Simulation summary

| Formula | Space group | System | Theory | Tr(κ_L)/3 (r2SCAN, T = 300 K) [W/(m·K)] | r2SCAN BTE phonon thermal conductivity κ_ph in the direction of poorest heat conduction at room temperature [W/(m·K)] | Anisotropy factor κ_lat(max)/κ_lat(min) at room temperature from the BTE with the r2SCAN meta-GGA | ⟨Γ/ω⟩ (phonon BTE, r2SCAN, 300 K) [%] | Fraction of the phonon thermal conductivity carried by interband tunneling at room temperature (r2SCAN BTE) [%] |
|---|---|---|---|---|---|---|---|---|
| lanthanum oxytelluride | I4/mmm, #139 | temperature: 300 | Boltzmann equation in r2SCAN | 7.9 | 4.24 | 2.30 | 1.62 | 1.42 |
| barium magnesium tantalate | P63/mmc, #194 | temperature: 300 | Boltzmann equation in r2SCAN | 3.19 | 3.19 | 1.00 | 2.25 | 11.82 |